With PET-MAD-S 1.6 (machine-learned potential), we obtain for Al2InP2Sb (P3m1, No. 156) a GH of 30.47 GPa, a VRH-averaged elastic modulus E of 78.87 GPa, an elastic stiffness coefficient c11 of 103.0 GPa, an elastic stiffness coefficient c12 of 42.62 GPa, an elastic stiffness coefficient c13 of 37.86 GPa and an elastic stiffness coefficient c33 of 134.7 GPa.
With PET-OMat-S (machine-learned potential), we obtain for CuPdRhZr (Pmmm, No. 47) a GH of 76.40 GPa, a VRH-averaged elastic modulus E of 199.3 GPa, a ν (Hill average) of 0.304, a longitudinal sound velocity vl (polycrystalline) of 5.253 km s⁻¹, an isotropic aggregate VS of 2.787 km s⁻¹ and an elastic Debye temperature θD of 373.0 K.
Calculations on Ta4N2PAs (P-6m2) with MACE-MPA-0 (machine-learned potential) yield a GH of 92.59 GPa, a VRH-averaged elastic modulus E of 248.9 GPa, an elastic stiffness coefficient c11 of 348.9 GPa, an elastic stiffness coefficient c12 of 184.8 GPa, an elastic stiffness coefficient c13 of 245.0 GPa and an elastic stiffness coefficient c33 of 374.2 GPa.
With SevenNet-0 (machine-learned potential), we obtain for SnSc2O (R-3m, No. 166) a GH of 39.92 GPa, a VRH-averaged elastic modulus E of 108.5 GPa, an elastic stiffness coefficient c11 of 178.3 GPa, an elastic stiffness coefficient c12 of 97.24 GPa, an elastic stiffness coefficient c13 of 108.1 GPa and an elastic stiffness coefficient c33 of 168.1 GPa.